Q: What does optB88-vdW give for Hf2NbZr3GeSi2 [Amm2] (remark: doubtful: it includes the strain energy of another functional's geometry)?
A: The energy of mixing from Hf3Zr3GeSi2 and Nb3Zr3GeSi2 in the P-62m structure is -10.02 meV/atom.